Computed values

With DFT (r2SCAN), we obtain for Zn2Ga2O5 [Cm] a formation energy of -1.82 eV/atom.
Calculations on As2S [Cmcm] with r2SCAN+rVV10 yield a formation energy of -0.03 eV/atom.
With DFT (r2SCAN), we obtain for Li2SiN4S [I-4] a formation energy of -0.67 eV/atom.
With DFT (r2SCAN), we obtain for HfWC2 [P6_3/mmc] a formation energy of -0.62 eV/atom.
Calculations on Cu2TiO4 [I4_1/a] with r2SCAN+U yield a formation energy of -1.73 eV/atom.
With DFT (r2SCAN), we obtain for NaCd9In4 [I4/mcm] a formation energy of 0.00 eV/atom.
Calculations on MgSb3 [Im-3m] with r2SCAN+rVV10 yield a formation energy of -0.07 eV/atom.
With r2SCAN+rVV10, we obtain for SrAl2Te4 [I422] a formation energy of -0.99 eV/atom.
Calculations on Na2Sn2O3 [I213] with r2SCAN+rVV10 yield a formation energy of -1.56 eV/atom.
With DFT (r2SCAN), we obtain for Sc3ZnN [Pm-3m] a formation energy of -1.10 eV/atom.
With HSEsol, we obtain for Ge5Si3Se8S8 [P222] a formation energy of -0.46 eV/atom.
Calculations on Na3Sm5Rh5Ta3O24 [P21/m] with DFT (r2SCAN) yield a formation energy of -2.58 eV/atom.
Calculations on Ga2AlP3 [Pmma] with DFT (r2SCAN) yield a formation energy of -0.46 eV/atom.
Calculations on FeTaTe3 [P2_1/m] with r2SCAN+rVV10 yield a formation energy of -0.31 eV/atom.
With r2SCAN+rVV10, we obtain for MoO3 [Cm] a formation energy of -1.97 eV/atom. Experimentally, MoO3 (orthorhombic, Pnma) has a formation enthalpy of -745.17 kJ/mol, or -1.9308 eV/atom (298.15 K, combustion calorimetry).
With HSE06+D3, we obtain for Sc2C [P-3m1] a formation energy of -0.54 eV/atom.